Computed values

We ran GGA-PBEsol on a neutral hafnium monovacancy (VHf) (site 3 of 3) in ordered Hf0.75Zr0.25Sb0.5As0.5 [No. 156] (32-atom supercell, elemental reference states) and found that its formation energy is 2.42 eV.
We ran HSE06 on a neutral rhodium monovacancy (VRh) (site 2 of 3) in AgRh4La2As3 [No. 115] (30-atom supercell, elemental reference states) (remark: doubtful: it includes the strain energy of another functional's geometry) and found that its formation energy is 2.00 eV.
When the neutral ruthenium self-interstitial (Ru(i)) in RuYSi [No. 129] (24-atom supercell, elemental reference states) is calculated with r²SCAN, the formation energy is 1.35 eV.
We ran OFR2 on a neutral titanium monovacancy (VTi) (site 2 of 2) in Ti3NbO8 [No. 71] (36-atom supercell, elemental reference states) (remark: doubtful: it includes the strain energy of another functional's geometry) and found that its formation energy is 6.61 eV.
When a neutral O interstitial in In6ReO12 [R-3] (38-atom cell, from the pure elements) is calculated with r²SCAN (remark: doubtful), the formation energy is -0.40 eV.
We ran r²SCAN on a neutral Si-on-Cu antisite (next to 6 Cu and 6 Si) in Cu3Si2 [R-3m] (35-atom cell, Si-rich) and found that its formation energy is 1.56 eV.
We ran HSE06 on a neutral strontium monovacancy (VSr) (17-fold site) in In3Ag8Sr3 [No. 12] (28-atom supercell, elemental reference states) (remark: doubtful: it includes the strain energy of another functional's geometry) and found that its formation energy is 2.61 eV.
We ran LDA on neutral interstitial oxygen (O(i)) in SnTiS3Se [No. 156] (36-atom supercell, elemental reference states) (remark: doubtful: it includes the strain energy of another functional's geometry) and found that its formation energy is -1.55 eV.